{"compound": "Ca2RhIr3Ga4", "space_group": "P-4m2", "method": "r2SCAN", "interband contribution to ε2 at 0.5 eV": 66, "interband contribution to ε2 at 0.75 eV": 49, "interband contribution to ε2 at 1 eV": 33, "interband contribution to ε2 at 1.25 eV": 26, "interband contribution to ε2 at 1.5 eV": 28, "interband contribution to ε2 at 2 eV": 23}